freestanding HfO2 membrane with (011) faces and 8 cation layers, derived from the polar oIII polymorph (Pca2_1), 1 N on O sites at the positive face and as many added H⁺ at the negative face per 37 Å² cell, polar c axis by LDA on r2SCAN+rVV10 geometries (remark: not checked against measurements; sensitive to the arrangement of H) → vacuum level difference between the polar faces (positive minus negative) 0.27 eV